Computed values

Formula & Space group & Method & Result & experiment \\
\hline
ZnAl3SiN5 & #1 & DFT (r2SCAN) & theoretical minimum direct energy gap 4.54 eV & - \\
Cs2VBr4 & #74 & r2SCAN+U & formation energy -1.67 eV/atom & - \\
MgCdW3N6 & #146 & DFT-PBE & net magnetic moment μ 0.00 μ_B/atom & - \\
P2O2F4 & P1 & r2SCAN+D4 & mass per unit volume 2.36 g/cm³; energy above the convex hull of competing phases 46 meV/atom & - \\
MnSbO4 & #109 & DFT (r2SCAN) & max. atomic moment 3.42 μ_B; magnetic energy difference ΔE = E_other − E_FM (lowest-energy other order) 30.4 meV per magnetic atom & - \\
K3OBr & Pm-3m & DFT-PBE & formation energy -1.33 eV/atom & - \\
NdZn5 & #191 & DFT (r2SCAN) & formation energy -0.36 eV/atom & - \\
1T-PdSe2 & - & DFT (r2SCAN) & mass per unit volume 7.13 g/cm³; atomization energy per atom 3.36 eV/atom; density of states at the Fermi level 0.387 per eV per atom & PdSe2 (distorted pyrite-type orthorhombic, Pbca): density = 6.77 g/cm³ \\
PdBrF & #59 & r2SCAN+rVV10 & net magnetic moment μ 0.00 μ_B/atom & - \\
NaAlC & #129 & DFT (r2SCAN) & theoretical band gap E_g 2.44 eV & - \\
Pb2MgIrO6 & #12 & DFT (r2SCAN) & net magnetic moment μ 0.00 μ_B/atom & - \\
La4ThP3S2 & #139 & PBEsol, Reuss's bound at 300 K & B_R (300 K, PBEsol) 88 GPa & - \\
CaY2HfO6 & #146 & hybrid DFT (HSE06) & net magnetic moment μ 0.00 μ_B/atom & - \\
RbTaBr6 & #216 & HSEsol & theoretical band gap E_g 2.83 eV & - \\
RbTlBr2 & #38 & r2SCAN+rVV10 & net magnetic moment μ 0.00 μ_B/atom & - \\
Sr2SbBr & R-3m & DFT (r2SCAN) & net magnetic moment μ 0.00 μ_B/atom & - \\
Li2MgCoN2 & #122 & DFT (r2SCAN) & average volume per atom 9.6 Å³/atom & - \\
BaCuScTe3 & Cmcm & hybrid DFT (HSE06) & theoretical minimum direct energy gap 1.25 eV & - \\
LiAuSb & #216 & DFT (r2SCAN) & formation energy -0.50 eV/atom & - \\
Sr3Co2WO9 & #1 & r2SCAN+U & net magnetic moment μ 0.00 μ_B/atom & - \\
Cu2PdTe2I2 & #164 & r2SCAN+rVV10 & formation energy -0.21 eV/atom & - \\
Ba2Co2O5 & #139 & DFT (r2SCAN) & max. atomic moment 2.38 μ_B; net magnetization 0.00 T; absolute spin polarisation at the Fermi level 0.0 %; magnetic energy difference ΔE = E_other − E_FM (lowest-energy other order) -111.2 meV per magnetic atom & - \\
Rb2GeTe5 & I4/mcm & r2SCAN+rVV10 & formation energy -0.59 eV/atom & - \\
AcOBr & #129 & hybrid DFT (HSE06) & formation energy -3.16 eV/atom & - \\